DFT results

The point defect Zn_Si in AlB2-type YSi2 (1 out of 16) was studied in r²SCAN, where its lattice constant a equals 4.066 Å, its lattice constant c equals 4.000 Å, its mean distance from the doped site to its 3 nearest neighbours equals 2.364 Å and its change in volume per atom equals -0.211 %. BeZn4S5 [No. 119] was studied in GGA-PBEsol, where its lattice constant a equals 3.704 Å, its lattice constant c equals 26.45 Å, its density equals 3.943 g/cm³, its mean distance to the nearest neighbour equals 2.261 Å and its shortest distance between two atoms equals 2.157 Å. B5N3As2 [Cm] was studied in r²SCAN, where its lattice constant a equals 9.544 Å, its lattice constant b equals 2.905 Å, its lattice constant c equals 7.157 Å and its β of the conventional cell equals 119.2 °. The point defect Nb_Mo (next to 2 V and 6 W) in VW5Mo6 [No. 71] (1 out of 12) was studied in r²SCAN, where its lattice constant a equals 4.458 Å, its lattice constant b equals 6.303 Å, its lattice constant c equals 13.36 Å, its mean distance from the doped site to its 8 nearest neighbours equals 2.746 Å and its change in volume per atom equals 0.563 %.